Computed values

1. ordered ZnS$_{0.2}$Te$_{0.8}$ [Imm2, No. 44]: DFT (PBEsol) transverse speed of sound in a polycrystal 2.149 km/s, elastic Debye temperature 241.2 K
2. L12 PtCu$_3$, Cd substituting for Cu, 1 in 24: r²SCAN+rVV10 density of states within about 0.4 eV of the Fermi level 0.396 states/eV per atom
3. YbHg [Pm-3m], Lu substituting for Yb, 1 in 16: HSE12s (remark: doubtful) density of states within about 0.4 eV of the Fermi level 0.448 states/eV per atom
4. Ti$_5$In(010) surface [Amm2, No. 38], 5.9 Å film: HSE06 hybrid DFT (remark: doubtful: the cells may differ in a second way, such as a distortion that only some of them made, so their differences needn't come from the stated change) work function 3.92 eV
5. inverse perovskite Ba$_3$GeO(100) surface [Pnma, No. 62], 7.5 Å film: SOGGA (remark: doubtful: it includes the strain energy of another functional's geometry) surface energy 0.40 J/m2
6. In$_5$GaP$_4$Sb$_2$ [Cm, No. 8]: DFT (PBEsol) energy of formation -0.13 eV/atom
7. TaW$_4$Mo$_4$, (100) thin film, about 10 Å thick (on the ordered crystal's own axes), with Nb for the outermost Mo: DFT (PBEsol) work function 4.11 eV
8. Y4HfCN4 [I4/m]: DFT (PBEsol) volume 13.9 Å³/atom
9. YHfP$_2$ [R$\bar{3}$m, No. 166]: HISS+SOC density of states within about 0.2 eV of the Fermi level 0.282 states/eV per atom, mean Fermi velocity 8.379 10⁵ m/s
10. ordered RhAs$_{0.5}$Sb$_{0.5}$(001) surface [P2$_1$/c, No. 14], 11.5 Å film: HSE06 hybrid DFT work function 4.82 eV
11. ordered Hf$_{0.5}$Zr$_{0.5}$Ga [I4$_1$md, No. 109]: DFT-LDA density of states within about 0.2 eV of the Fermi level 0.531 states/eV per atom
12. CaPdPtGe$_2$ [I$\bar{4}$m2, No. 119], neutral Ca-site vacancy, 25-atom cell: r2SCAN meta-GGA density of states within about 0.4 eV of the Fermi level 0.479 states/eV per atom
13. SnGeSi$_4$ [I$\bar{4}$m2, No. 119]: optB86b-vdW mean electron mass 0.27 m_e
14. ordered Sb$_2$Se$_{1.5}$Te$_{1.5}$(010) surface [Immm, No. 71], 12.1 Å film: HISS density of states within about 0.2 eV of the Fermi level 0.361 states/eV per atom
15. TiW3N4 [Imm2], (100) surface, 4.3 Å film: HSE06 hybrid DFT (remark: doubtful: it includes the strain energy of another functional's geometry) surface energy 2.90 J/m2
16. Zr$_2$PdH$_2$(100) surface [I4/mmm, No. 139], 7.9 Å film: PET-MAD-S 1.6 (machine-learned potential) surface energy 1.78 J/m2
17. α-gallium sesquioxide [R$\bar{3}$c, No. 167], Se substituting for Ga, 1 in 16: HISS calculated widest gap near the Fermi level 2.945 eV, calculated gap between filled and empty levels 2.945 eV, net spin moment of the cell 1 μB, largest spin moment on one atom 0.317 μB; vs observed: undoped Ga2O3 (α, corundum, R-3c): band gap = 5.1 eV
18. Ti$_2$RuAu [P4/mmm, No. 123]: HSE06 hybrid DFT (remark: doubtful: it includes the strain energy of another functional's geometry) energy of formation -0.58 eV/atom
19. La$_2$RuAgC [P4/mmm, No. 123], Cd substituting for Ag, 1 in 6: r²SCAN+SOC density of states within about 0.4 eV of the Fermi level 0.493 states/eV per atom
20. LaRh2Zn5 [Immm], (010) surface, 7.5 Å film: HSEsol calculated band gap 0.00 eV
21. Zn$_3$SSe$_2$ [Cm, No. 8], neutral S-on-Se antisite defect (site 3 of 4), 36-atom cell: HSE06 hybrid DFT calculated widest gap near the Fermi level 2.523 eV, calculated gap between filled and empty levels 2.523 eV
22. TiNiZnIn(110) surface [F$\bar{4}$3m, No. 216], 8.7 Å film: MVS ionization energy 4.67 eV
23. LaTiAlGe$_2$ [I$\bar{4}$m2, No. 119], neutral Al-on-La antisite defect, 25-atom cell: HSEsol density of states within about 0.4 eV of the Fermi level 0.480 states/eV per atom
24. Ni$_3$Pt$_4$In [Pmmm, No. 47]: PBEsol+DMFT largest lasting moment of a d shell in the paramagnet 0.426 μB, largest instantaneous moment of a d shell 1.059 μB, mass enhancement of the quasiparticles 1.889
25. Fe$_3$Sn(111) surface [Pm$\bar{3}$m, No. 221], 4.3 Å film: TM (remark: doubtful: it includes the strain energy of another functional's geometry) surface energy 1.72 J/m2
26. Li$_2$NbO$_3$ [C2/m, No. 12]: DFT (PBEsol) bulk modulus 113 GPa
27. Pt$_2$GeSi$_2$(010) surface [P2$_1$/m, No. 11], 5.4 Å film: TM density of states within about 0.2 eV of the Fermi level 0.384 states/eV per atom
28. TiCu$_2$Ge [P4/mmm, No. 123], Si substituting for Ge, 25% Si: HSE06 hybrid DFT density of states within about 0.4 eV of the Fermi level 0.303 states/eV per atom
29. MgAu2O4 [C2/c], neutral Mg vacancy, 28-atom cell: HSE06 hybrid DFT calculated widest gap near the Fermi level 1.718 eV, calculated gap between filled and empty levels 1.035 eV, net spin moment of the cell 2 μB, largest spin moment on one atom 0.689 μB
30. MgScCu$_4$ [F$\bar{4}$3m, No. 216], neutral Mg-site vacancy, 48-atom cell: r2SCAN meta-GGA density of states within about 0.4 eV of the Fermi level 0.505 states/eV per atom
31. MoPd$_5$ [Cmmm, No. 65]: r2SCAN meta-GGA calculated band gap 0.00 eV
32. Hf$_3$TiNi$_2$Si$_4$ [Amm2, No. 38]: MACE-MPA-0 (machine-learned potential) transverse speed of sound in a polycrystal 3.073 km/s, elastic Debye temperature 411.6 K